## Sr2MnTeO6 (No. 87)
MACE-MPA-0 (machine-learned potential) results
atomic volume: 14 Å³/atom

## δ2-MoN, uniaxially strained by -0.5% along [0001]
DFT (r2SCAN) results
density of states N(E) averaged over approximately E_F ± 0.2 eV: 0.807 states/eV per atom
Fermi-surface average of v_F: 3.633 10⁵ m/s

## ordered W0.4Mo0.6 (No. 12), uniaxially strained by +1.5% along [100]
vdW-DF-cx results
density of states N(E) averaged over approximately E_F ± 0.2 eV: 0.559 states/eV per atom

## La2CoO4 (I4/mmm)
SevenNet-l3i5 (machine-learned potential) results
C44: 29.86 GPa

## ordered PtIn1.5Ga0.5 (No. 115), uniaxially strained by -2% along [100]
MACE-MPA-0 (machine-learned potential) results
atomic volume: 22 Å³/atom

## Ca2MgZn3O6 (No. 146), -1% biaxial strain parallel to (0001)
rigid-ion Morse (force field) results
atomic volume: 14 Å³/atom

## NaNS2 (No. 44)
rSCAN results
remark: doubtful: it includes the strain energy of another functional's geometry
formation energy: 0.0 eV atom⁻¹

## Hg4S2SeTe (No. 156), P3m1 atomic arrangement with 30% mixed pairs
PW91 results
computed bandgap: 0.0 eV

## TaSe2 (No. 166)
rev-vdW-DF2 results
density of states N(E) averaged over approximately E_F ± 0.2 eV: 0.523 states/eV per atom
Fermi-surface average of v_F: 5.293 10⁵ m/s

## Pb3S2Se (No. 139), +2.4% (001) biaxial strain, out-of-plane dimension fixed
DFT-PBEsol results
computed E_g^dir: 0.474 eV

## LaFe2GeSi (No. 129)
DFT-PBE results
largest on-site spin moment: 2.150 μB

## zinc blende ZnS (No. 216)
PBE+D3 results
energy per atom referenced to form 1 in space group P63mc: -2.03 meV atom⁻¹

## FeCo7 (No. 123), uniaxially strained by -0.5% along [100]
EAM (force field) results
atomic volume: 11 Å³/atom

## La2Al3In (Pmm2), -2% biaxial strain in the (001) plane
DFT-PBEsol results
largest In–ligand distance in the first coordination shell: 2.799 Å
lattice strain Δd/d_0 of the (001) planes: 1.163 %

## Hf3Co2Si3 (No. 63)
PW91 results
density of states N(E) averaged over approximately E_F ± 0.4 eV: 0.713 states/eV per atom

## TiSTe, sheet
SevenNet-l3i5 (machine-learned potential) results
softest optical mode frequency at q = 0 (negative if unstable): 89.38 1/cm